Calculated properties

BaSr3O4 [Cmmm] by r²SCAN → Δa/a (%) per 1% ΔV/V 0.33, relative change in lattice constant b (%) for a volume expansion of 1% 0.34, percent change in lattice parameter c per 1% change in volume 0.34
SrYSi<sub>4</sub>N<sub>7</sub> [P6<sub>3</sub>mc, hexagonal] by r²SCAN → Δa/a (%) per 1% ΔV/V 0.34, percent change in lattice parameter c per 1% change in volume 0.32
orthorhombic perovskite NaNiF<sub>3</sub> by r2SCAN+U → Δa/a (%) per 1% ΔV/V 0.24, relative change in lattice constant b (%) for a volume expansion of 1% 0.35, percent change in lattice parameter c per 1% change in volume 0.41
Sr<sub>5</sub>Ga<sub>6</sub>O<sub>14</sub> [P2<sub>1</sub>/c, monoclinic] by r²SCAN → Δa/a (%) per 1% ΔV/V 0.37, relative change in lattice constant b (%) for a volume expansion of 1% 0.26, percent change in lattice parameter c per 1% change in volume 0.39
YAuSn [P6<sub>3</sub>mc, hexagonal] by r²SCAN → Δa/a (%) per 1% ΔV/V 0.25, percent change in lattice parameter c per 1% change in volume 0.49
ScAlCO [P6<sub>3</sub>mc, hexagonal] by r²SCAN → Δa/a (%) per 1% ΔV/V 0.35, percent change in lattice parameter c per 1% change in volume 0.30
CaAgBi [P63mc] by r2SCAN+rVV10 → Δa/a (%) per 1% ΔV/V 0.26, percent change in lattice parameter c per 1% change in volume 0.48
B31 NiSi by r²SCAN → Δa/a (%) per 1% ΔV/V 0.36, relative change in lattice constant b (%) for a volume expansion of 1% 0.17, percent change in lattice parameter c per 1% change in volume 0.48
ZrCuGe<sub>2</sub> [P4/nmm, tetragonal] by r²SCAN → Δa/a (%) per 1% ΔV/V 0.30, percent change in lattice parameter c per 1% change in volume 0.40
NiGa5 [I4/mcm] by r²SCAN → Δa/a (%) per 1% ΔV/V 0.40, percent change in lattice parameter c per 1% change in volume 0.20
GeSb<sub>4</sub>S<sub>7</sub> [P-3m1, trigonal] by r2SCAN+rVV10 → Δa/a (%) per 1% ΔV/V 0.15, percent change in lattice parameter c per 1% change in volume 0.70
Ba<sub>2</sub>VO<sub>4</sub> [P2<sub>1</sub>/c, monoclinic] by r2SCAN+U → Δa/a (%) per 1% ΔV/V 0.43, relative change in lattice constant b (%) for a volume expansion of 1% 0.22, percent change in lattice parameter c per 1% change in volume 0.27